rearranged form of amorphous HfO2 with F, recoil ejection of HfF from the surface, kick along the outward normal to the group HfF as a whole with ligands that it shared with its neighbours, which has 4 Hf-O, 2 Hf-F and 1 F-Hf bonds to the surface and whose Hf lies 3.49 Å below the highest atom, 1.19 nm² cell at 0 K, one trajectory after a recoil of 26.12 eV, the departing fragment being the kicked atoms with any ligands that hung on them, less any that have broken away
functional: r2SCAN molecular dynamics
remark: a learned potential made the glass
spin moment integrated in the departing fragment's atomic spheres at 97.76 fs: 0.00 Bohr magnetons
spin moment integrated in the departing fragment's atomic spheres at 117.91 fs: 0.00 Bohr magnetons
spin moment integrated in the departing fragment's atomic spheres at 138.57 fs: 0.00 Bohr magnetons
spin moment integrated in the departing fragment's atomic spheres at 159.58 fs: 0.00 Bohr magnetons
spin moment integrated in the departing fragment's atomic spheres at 180.8 fs: 0.00 Bohr magnetons
spin moment integrated in the departing fragment's atomic spheres at 204.5 fs: 0.00 Bohr magnetons